DFT results

## Zn2HfSnO6 (R3), +1.5% shear strain between [0001] and [11-20]
r²SCAN results
conduction-band effective mass: 0.30 m₀